Calculated properties

monoclinic Ga2VO4(PO4) (space group C2) was studied in r2SCAN+U, where its magnetic moment per atom equals 0.00 μ_B/atom. Within r2SCAN meta-GGA, monoclinic LaNiGeH (space group Cc) is found to have an average volume per atom of 16.3 Å³ per atom.